Within r²SCAN, Hf$_3$Zr$_3$Ge$_2$N (space group #162) (superlattice, 2/2 stacking) is found to have a formation energy from the elements of -0.55 eV/atom. Within HSE06, Y2Si3Ge3 (space group Amm2) (1 + 1 superlattice) is found to have a formation energy from the elements of -0.41 eV/atom. Zn$_2$VSe$_4$ (space group #82) was studied in optPBE-vdW (remark: doubtful: it includes the strain energy of another functional's geometry), where its formation energy from the elements equals -0.55 eV/atom. BaZrAs$_2$ (space group #194) was studied in rSCAN (remark: doubtful: it includes the strain energy of another functional's geometry), where its formation energy from the elements equals -1.31 eV/atom. Within PBEsol, ScTiRuCo (space group #99) is found to have a formation energy from the elements of -0.53 eV/atom. Within PBEsol, A15 Mo$_3$Ge is found to have a formation energy from the elements of -0.21 eV/atom. In the lab, it shows a formation enthalpy of -21 kJ/mol. Hf$_2$RhAu$_3$ (space group #99) was studied in PET-OMat-S (machine-learned potential), where its formation energy from the elements equals -0.70 eV/atom. Sc4SbAsS2 (space group R-3m) (1 + 1 superlattice) was studied in MS2 (remark: doubtful: it includes the strain energy of another functional's geometry), where its formation energy from the elements equals -1.59 eV/atom. MgZnC (space group #123) (superlattice, 4/4 stacking) was studied in r²SCAN, where its formation energy from the elements equals 0.37 eV/atom. Within vdW-DF, NbMoCN (space group #164) (superlattice, 2/2 stacking) is found to have a formation energy from the elements of -0.56 eV/atom. Sc$_4$FeCo (space group #97) was studied in r²SCAN, where its formation energy from the elements equals -0.02 eV/atom. Within PBEsol, Ni3Pd3Cd2 (space group P-6m2) (1 + 1 superlattice) is found to have a formation energy from the elements of -0.02 eV/atom. SrCuSi$_2$ (space group #63) was studied in MACE-MPA-0 (machine-learned potential), where its formation energy from the elements equals -0.35 eV/atom. Li2MnCl4 (space group Cmmm) was studied in SevenNet-l3i5 (machine-learned potential), where its formation energy from the elements equals -1.54 eV/atom. Within LDA, C15 NbCr$_2$ (space group #227) is found to have a formation energy from the elements of -0.03 eV/atom. In experiments on it, the formation enthalpy is -5 kcal/mol (298 K). Within PBEsol, SrCaIr$_2$O$_6$ (space group #38) (superlattice, 1/1 stacking) is found to have a formation energy from the elements of -1.75 eV/atom.